Simulation summary

CuAlW2O8 in P-3m1 by HSE06 -> mean atomic volume 13.3 Å3/atom
FeCo3Al4 in P4/mmm by SevenNet-l3i5 (machine-learned potential) -> mean atomic volume 11.7 Å3/atom
In2B4N5P in P3m1, No. 156 by rev-vdW-DF2 -> mean atomic volume 12.7 Å3/atom
PbCuTiH6 in F-43m, No. 216 by PBEsol -> mean atomic volume 10.6 Å3/atom
Ti2Cu6B in Fm-3m, No. 225 by PBEsol -> mean atomic volume 12.1 Å3/atom
Ag2ZnGa2S5 in Cm, No. 8 by PET-MAD-S 1.6 (machine-learned potential) -> mean atomic volume 21.1 Å3/atom
B2 PdAl, [111] axis strained uniaxially by +1% by EAM (force field) -> mean atomic volume 16.2 Å3/atom
C6H10S2 in P2_1/c, No. 14, biaxially strained by -0.75% in the (001) plane by PET-OMAD-S+D3(BJ) (machine-learned potential) -> mean atomic volume 9.6 Å3/atom
Ti3Mo4 in I4/mmm, No. 139 by PET-MAD-S 1.6 (machine-learned potential) -> mean atomic volume 16.2 Å3/atom
Ca6Mg2CN in P4/mmm, No. 123, under 1 GPa pressure by HSE06 -> mean atomic volume 25.8 Å3/atom
TiZnCd2In3 in C2/m, No. 12 by HSE06 -> mean atomic volume 22.2 Å3/atom
WMo3S4Se2Te2 in P3m1, No. 156, ordered P3m1 structure with 0% unlike-atom pairs by r2SCAN+D3(BJ) -> mean atomic volume 20.2 Å3/atom